We ran HSE06 on ordered Cd₀.₆Zn₀.₄Se₀.₂Te₀.₈ [Cm] and found that its calculated energy gap is 1.43 eV.
We ran PBEsol on a (11-20) slab of Pd₂Ga₂Al [P-3m1] (8.4 Å film) (remark: doubtful) and found that its density of states N(E) averaged over approximately E_F ± 0.2 eV is 0.410 states/eV per atom.
When a Cu dopant on a Pd site (next to 2 Mo and 10 Pd) in MoPd₇ [Fmmm] (1 in 28) is calculated with r2SCAN+SOC (remark: doubtful: it includes the strain energy of another functional's geometry), the energy of substitution is 0.26 eV.
We ran HSE06 on ScPt₃Ga₃ [R-3] and found that its calculated energy gap is 0.00 eV.
We ran HSE06 on a (100) slab of SrCu₂As₂ [P4/nmm] (6.4 Å film) (remark: doubtful: it includes the strain energy of another functional's geometry) and found that its specific surface energy is 0.76 J/m².
We ran HSEsol on Sb₂OS₂ [Cmc2₁] and found that its calculated energy gap is 0.95 eV.
We ran PBEsol on a neutral Ir vacancy in Gd2Ir2O7 [Fd-3m] (44-atom cell) and found that its density of states N(E) averaged over approximately E_F ± 0.4 eV is 0.500 states/eV per atom, its spin polarisation of the electronic states near the Fermi level is 1.30 %, its M_tot per cell is 55.63 μB and its largest local spin magnetic moment μ_spin is 6.826 μB.
When a Te dopant on a P site in TaCo₂P₂ [P-3m1] (1 in 12) is calculated with optB88-vdW, the density of states N(E) averaged over approximately E_F ± 0.4 eV is 0.633 states/eV per atom.
We ran PBEsol+SOC on neutral Pb on the S site in MgPbSSe [P2/m] (32-atom cell) and found that its M_tot per cell is 0.090 μB and its largest local spin magnetic moment μ_spin is 0.015 μB.
When the (11-20) surface of Mg2CdZn2Se5 [R3m] (6.2 Å film) is calculated with HSE06, the mean nearest-neighbour distance is 2.477 Å, the separation of the film's two opposite outermost atomic planes is 4.680 Å and the smallest interatomic separation is 2.391 Å.
We ran HSE06 on Ti5S4 [I4/m] and found that its density of states N(E) averaged over approximately E_F ± 0.2 eV is 0.592 states/eV per atom.
When Ca₃WN₃ [P6₃/m] is calculated with PET-MAD-S 1.6 (machine-learned potential), the heat of formation is -1.09 eV atom⁻¹.
When W₂Re₂MoS₆Se₄ [Cm] is calculated with r2SCAN+D3(BJ), the mean atomic volume is 18.9 Å³/atom.
When Zn substituting for Cu in V4AuCuC2 [P-6m2] (1 in 4) is calculated with PBEsol, the density of states N(E) averaged over approximately E_F ± 0.4 eV is 0.649 states/eV per atom.
When a thin film exposing the (100) face of Hf₂Co₂In (about 7 Å thick (on the ordered crystal's own axes), with Ni for the outermost Co) is calculated with HSEsol, the calculated energy gap is 0.00 eV.
When a free-standing 2D crystal of ordered ScOCl₀.₅Br₀.₅ is calculated with MS-PBEl (remark: doubtful), the ionization potential is 7.55 eV.